Calculated properties

The reaction O-[C3H9Si]* + MoOCl4 → O-MoCl4(O[C3H9Si])* at a full inhibitor layer of (dimethylamino)trimethylsilane (bound by SiMe3(NMe2) + H* → SiC3H9* + C2H7N; 2.7 per nm²) on amorphous Al2O3 surface bearing 7.2 OH groups per nm² (lateral cell area 1.11 nm², under 10 Pa of gas) was studied in transition-state theory on optB88-vdW//r²SCAN+rVV10 (remark: not checked against measurements; an unconfirmed saddle; one patch of a glass that a learned potential made; the product can fall back, so it assumes a further step that takes 1 s; the slab has a lower form; with estimated vibrations), where its log10 of the net turnover frequency in s⁻¹ at 250 °C, neglecting competing reactions equals -8.8, its log10 of the net turnover frequency in s⁻¹ at 400 °C, neglecting competing reactions equals -7.1 and its log10 of the net turnover frequency in s⁻¹ at 550 °C, neglecting competing reactions equals -7.6.

Within transition-state theory on ωB97M-V//r²SCAN+rVV10, the reaction Hf(NMe2)4 → HfC8H24N4(H)* (in which the surface's O-H bond parts, with what it took from the surface in brackets; Hf(NMe2)4 = tetrakis(dimethylamido)hafnium) at a full inhibitor layer of iodoethane (bound by EtI → C2H5* + I*; 1.7 per nm²) on amorphous HfO2 surface bearing 6.7 OH groups per nm² (lateral cell area 1.19 nm², under 10 Pa of gas) (remark: not checked against measurements; crowded by its periodic images; from a constrained structure, not a true saddle; one patch of a glass that a learned potential made; other bonds change too; the product can fall back, so it assumes a further step that takes 1 s; with estimated vibrations) is found to have a log10 of the net turnover frequency in s⁻¹ at 150 °C, neglecting competing reactions of 4.0, a log10 of the net turnover frequency in s⁻¹ at 250 °C, neglecting competing reactions of -0.2 and a log10 of the net turnover frequency in s⁻¹ at 350 °C, neglecting competing reactions of -3.5.